Computed values

1. GaF3(01-12) at its fivefold site, reaction Ga(SCH3)2* + F* + CH3SH(g) → Ga(SCH3)3* + HF(g) at a top Ga atom (originally bonded to 5 F), 2.01 nm² cell: HSE06-D3(BJ)//r²SCAN+rVV10 (remark: not checked against measurements; a state may be metastable) reaction energy ΔE for taking up the ligand 0.52 eV
2. a-SiO2 with free OH at 1.4 per nm², reaction Si(hfac)2* + Hhfac(g) → Si(hfac)3* + H* (on O) at a top Si atom (originally bonded to 4 O), 1.45 nm² cell: ωB97M-V//r²SCAN+rVV10 (remark: not checked against measurements; a state is an ion pair, not a neutral adsorbed molecule; a state may be metastable; another Si also takes a fifth neighbour, which the equation doesn't show; crowded by its periodic images; one patch of a glass that a learned potential made; the site is in a strained three-membered ring; the surface is metastable, as it has a lower form) reaction energy ΔE for taking up the ligand -0.80 eV
3. CaF2(111) facet, reaction Ca* + F* + HI(g) → CaI* + HF(g) at a top Ca atom (originally bonded to 7 F), 1.52 nm² cell: rev-vdW-DF2//r²SCAN+rVV10 (remark: not checked against measurements) reaction energy ΔE for taking up the ligand -0.05 eV
4. fluorinated monoclinic ZrO2(-111) surface at a F coverage of 18.0 nm⁻², reaction Zr* + F* + SiCl4(g) → ZrCl* + SiFCl3(g) at a top Zr atom (originally bonded to 6 F; already out on the surface, 6.4 Å from its lattice site), in a rebuilt form of the surface, 1.33 nm² cell: r²SCAN+rVV10 (remark: not checked against measurements; the surface has many rebuilt forms, and lower ones may exist; the surface is metastable, as it has a lower form) reaction energy ΔE for taking up the ligand -0.32 eV
5. bare MgO(100), reaction Mg(OiPr)* + iPrOH(g) → Mg(OiPr)2* + H* (on O) at a top Mg atom (originally bonded to 5 O), 1.41 nm² cell: HSE06-D3(BJ)//r²SCAN+rVV10 (remark: not checked against measurements; a state may be metastable) reaction energy ΔE for taking up the ligand -1.85 eV
6. F-terminated β-Ga2O3(010) (11.6 F/nm²), reaction Ga(CF3COO)* + F* + CF3COOH(g) → Ga(CF3COO)2* + HF(g) at a top Ga atom (originally bonded to 3 F and 2 O), 1.37 nm² cell: ωB97M-V//r²SCAN+rVV10 (remark: not checked against measurements; the surface is metastable, as it has a lower form) reaction energy ΔE for taking up the ligand -0.44 eV
7. NiF2(110), reaction Ni(NH3)* + NH3(g) → Ni(NH3)2* at a top Ni atom (originally bonded to 5 F), 1.20 nm² cell: r²SCAN+rVV10 (remark: not checked against measurements) reaction energy ΔE for taking up the ligand -0.13 eV
8. α-AlF3(01-12) at the hexacoordinated surface site, reaction Al(tfac)2* + F* + Htfac(g) → Al(tfac)3* + HF(g) (tfac = trifluoroacetylacetonate) at a top Al atom (originally bonded to 6 F), 1.92 nm² cell: ωB97M-V//r²SCAN+rVV10 (remark: not checked against measurements; a state may be metastable) reaction energy ΔE for taking up the ligand 1.77 eV
9. CuCl(110) facet, reaction Cu* + dmpe(g) → Cu(dmpe)* (dmpe = 1,2-bis(dimethylphosphino)ethane) at a top Cu atom (originally bonded to 3 Cl), 1.60 nm² cell: HSE06-D3(BJ)//r²SCAN+rVV10 (remark: not checked against measurements; the whole slab distorted, so it may not be the real surface) reaction energy ΔE for taking up the ligand -2.91 eV
10. MgCl2(10-14) facet, reaction Mg* + Cl* + CH3SH(g) → Mg(SCH3)* + HCl(g) at a top Mg atom (originally bonded to 5 Cl), 1.56 nm² cell: HSE06-D3(BJ)//r²SCAN+rVV10 (remark: not checked against measurements) reaction energy ΔE for taking up the ligand 0.52 eV
11. SnF4(001) facet, reaction Sn* + F* + HBr(g) → SnBr* + HF(g) at a top Sn atom (originally bonded to 6 F), 1.65 nm² cell: r²SCAN+rVV10 (remark: not checked against measurements) reaction energy ΔE for taking up the ligand -0.48 eV
12. fluorinated alpha-Al2O3(0001), 10.2 F/nm², reaction Al* + F* + Hacnac(g) → Al(acnac)* + HF(g) (acnac = 4-iminopent-2-en-2-olate) at a top Al atom (originally bonded to 3 F and 3 O), in a rebuilt form of the surface, 1.37 nm² cell: r²SCAN+rVV10 (remark: not checked against measurements; the surface has many rebuilt forms, and lower ones may exist) reaction energy ΔE for taking up the ligand -1.87 eV
13. GaN(0001), with three F for every four top Ga atoms, reaction Ga* + F* + H(Me2amd)(g) → Ga(Me2amd)* + HF(g) (Me2amd = N,N'-dimethylacetamidinate) at a top Ga atom (originally bonded to 3 N and 3 F), 1.40 nm² cell: r²SCAN+rVV10 (remark: not checked against measurements; the polar slab has an unscreened field) reaction energy ΔE for taking up the ligand -1.99 eV
14. MnCl2(10-14) facet, reaction Mn* + Cl* + H2O(g) → Mn(OH)* + HCl(g) at a top Mn atom (originally bonded to 5 Cl), 1.58 nm² cell: rev-vdW-DF2//r²SCAN+rVV10 (remark: not checked against measurements) reaction energy ΔE for taking up the ligand 0.36 eV
15. β-PbF2 (111) surface, reaction Pb(NMe2)* + F* + HNMe2(g) → Pb(NMe2)2* + HF(g) at a top Pb atom (originally bonded to 7 F), 1.35 nm² cell: HSE06-D3(BJ)//r²SCAN+rVV10 (remark: not checked against measurements; may include a rearrangement of the surface) reaction energy ΔE for taking up the ligand 1.21 eV
16. glassy ZrF4, reaction Zr(PMe3)* + PMe3(g) → Zr(PMe3)2* at a top Zr atom (originally bonded to 6 F), 1.39 nm² cell: r²SCAN+rVV10 (remark: not checked against measurements; a state may be metastable; one site of one small amorphous model) reaction energy ΔE for taking up the ligand -0.97 eV
17. fluorinated rutile SnO2(110) (9.3 F/nm²), reaction Sn(tfac)3* + F* + Htfac(g) → Sn(tfac)4* + HF(g) (tfac = trifluoroacetylacetonate) at a top Sn atom (originally bonded to 5 O and 1 F), 1.29 nm² cell: RPBE//r²SCAN+rVV10 (remark: not checked against measurements; a state may be metastable; crowded by its periodic images; sensitive to the slab's thickness; the last uptake includes an O atom's return to its site) reaction energy ΔE for taking up the ligand 0.54 eV
18. ScF3(100) at its fivefold site, reaction Sc* + F* + Hdmae(g) → Sc(dmae)* + HF(g) (dmae = 2-dimethylaminoethoxide) at a top Sc atom (originally bonded to 5 F), 1.62 nm² cell: HSE06-D3(BJ)//r²SCAN+rVV10 (remark: not checked against measurements; includes a rearrangement of the surface) reaction energy ΔE for taking up the ligand -0.74 eV
19. HfF4(100) slab with one more HfF4 unit, reaction Hf* + F* + CH3OH(g) → Hf(OCH3)* + HF(g) at the added Hf atom (originally bonded to 6 F), 1.52 nm² cell: ωB97M-V//r²SCAN+rVV10 (remark: not checked against measurements) reaction energy ΔE for taking up the ligand -0.05 eV
20. chlorinated monoclinic HfO2(-111), with 9.2 Cl per nm², reaction Hf(CF3COO)3* + Cl* + CF3COOH(g) → Hf(CF3COO)4* + HCl(g) at a top Hf atom (originally bonded to 4 O and 3 Cl), 1.31 nm² cell: rev-vdW-DF2//r²SCAN+rVV10 (remark: not checked against measurements; includes the strain of a crowded layer; may include a rearrangement of the surface) reaction energy ΔE for taking up the ligand -0.09 eV
21. β-ZrF4(100) carrying one extra ZrF4 formula unit, reaction Zr(NMe2)3* + F* + HNMe2(g) → Zr(NMe2)4* + HF(g) at the added Zr atom (originally bonded to 6 F), 1.54 nm² cell: rev-vdW-DF2//r²SCAN+rVV10 (remark: not checked against measurements; a state may be metastable) reaction energy ΔE for taking up the ligand 1.61 eV